Computed values

With the study of a defect (r2SCAN+rVV10, against HSE06's band edges), we obtain for H_i in AgCu2NbTe4 (space group P-42m) a formation energy of the defect with the Fermi level at mid-gap, under growth conditions that favour it of 1.92 eV. Calculations on Ba20CsO20 (space group Fmmm) with r2SCAN+rVV10 yield a ΔHf of -2.66 eV/atom. With PBE0, we obtain for Al3F11 (space group P21/c) a computed Eg^dir of 8.25 eV, a ρ of 3.13 g/cm^3 and an energy relative to competing phases of 20 meV/atom. Calculations on SnGeTeS (space group R3m) with r2SCAN+rVV10 yield a compression modulus of 37 GPa.